Task: estimate the r2SCAN result for a substitutional hafnium impurity at the vanadium site in A15 V3Co (1 out of 24).
Answer: substitution energy E_sub 0.94 eV

Task: estimate the HSE06 result for a substitutional tungsten impurity at the tantalum site in Li2TaBiO6 (#146) (1 out of 4).
Answer: theoretical widest band gap in the vicinity of the Fermi level 2.357 eV and theoretical HOMO-LUMO energy gap ΔE_HL 0.000 eV

Task: estimate the PBEsol result for a substitutional sulfur impurity at the selenium site (site 3 of 3) in La6GeSe5 (#12) (1 out of 15).
Answer: substitution energy E_sub -0.33 eV

Task: estimate the rVV10 result for a sheet of Sb6SSe3Te5 (Cm) (2 layers).
Answer: cleaving energy 0.42 J/m^2

Task: estimate the PBEsol result for Au13Cu2 (#2).
Answer: density of electronic states g(E) within roughly 0.4 eV on either side of the Fermi level 0.300 states/eV per atom

Task: estimate the r2SCAN result for the (001) surface of ScTiNi (Pnma) (14.7 Å film).
Answer: surface energy γ 1.91 J/m^2

Task: estimate the HSE06 result for the (110) surface of La5PSe4 (I4/mmm) (9.0 Å film).
Answer: density of electronic states g(E) within roughly 0.2 eV on either side of the Fermi level 0.341 states/eV per atom

Task: estimate the HSE06 result for a double perovskite Ca2FeReO6(010) slab (t_film = 5.5 Å).
Answer: conduction band minimum below the vacuum level 3.66 eV

Q: What does r2SCAN give for a neutral tin antisite on the germanium site (site 3 of 8) in SnGe4Si (#1) (24-atom supercell, referenced to the pure elements)?
A: The ΔE_f is 0.14 eV.

Q: What does HSE06 give for SrCaYAgSe4 (#10)?
A: The average volume per atom is 26.3 Å3/atom.

Q: What does SCAN+rVV10 give for the neutral hafnium vacancy in Hf3CrAl3Ge2 (#157) (27 atoms per supercell)?
A: The density of electronic states g(E) within roughly 0.4 eV on either side of the Fermi level is 0.409 states/eV per atom, the spin polarization P close to the Fermi level is -29.47 %, the net spin magnetisation per cell is 4.384 μ_B and the largest local magnetic moment (spin contribution) is 2.719 μ_B.

Q: What does HSE06 give for a (001) film of RhAsTe (film thickness ~12 Å)?
A: The theoretical minimum direct band gap is 0.610 eV.

Task: estimate the HSE06 result for the (100) surface of In2Ga2S3Se3 (C2) (14.3 Å film).
Answer: theoretical band gap 1.15 eV

Task: estimate the SevenNet-l3i5 (machine-learned potential) result for Nb substituting for Zr (4-fold site) in Zr5Ni4Al (P4/m) (1 in 15).
Answer: substitution energy E_sub 0.47 eV

Q: What does PBEsol give for WNi12Zn3 (#123)?
A: The bulk modulus K is 214 GPa.

Q: What does PET-OMat-S (machine-learned potential) give for a neutral Sn vacancy (6-fold site) in SnSTe (Imma) (36-atom cell, from the pure elements)?
A: The ΔE_f is 1.85 eV.

Task: estimate the r2SCAN result for the neutral bismuth vacancy in CoCuSnBi (#156) (36 atoms per supercell).
Answer: average outward displacement of the defect's nearest neighbors 0.051 Å and displacement d_max of the most displaced host atom 0.167 Å

Task: estimate the PBEsol result for an AgCu2PSe4(100) slab (#121) (t_film = 8.6 Å).
Answer: surface energy γ 0.46 J/m^2

Task: estimate the LDA result for Li2BaSrBi2 (P-3m1).
Answer: m_h* (harmonic average over directions) 0.096 m_0

Q: What does PBEsol give for CoNiGeSi (#25)?
A: The min. optical phonon freq. at Γ (imag. as negative) is 148.1 1/cm.

Q: What does MS0 give for a substitutional aluminum impurity at the palladium site in pyrite-type palladium dinitride (1 out of 16) (remark: doubtful: it includes the strain energy of another functional's geometry)?
A: The substitution energy E_sub is -2.74 eV.

Q: What does r2SCAN+D3(BJ) give for a neutral titanium antisite on the tellurium site in Hf3TiSe6Te2 (#10) (24-atom supercell, referenced to the pure elements)?
A: The ΔE_f is 2.97 eV.

Q: What does MS2 give for a neutral niobium antisite on the tantalum site in Sr2TaNbO6 (#123) (40-atom supercell, referenced to the pure elements) (remark: doubtful: it includes the strain energy of another functional's geometry)?
A: The ΔE_f is 0.63 eV.

Q: What does r2SCAN give for a substitutional titanium impurity at the aluminum site in PdAl2 (#225) (1 out of 32)?
A: The length of lattice vector a is 5.908 Å, the mean dopant–neighbour distance over the 4 closest atoms is 2.547 Å and the relative change in mean atomic volume is 0.312 %.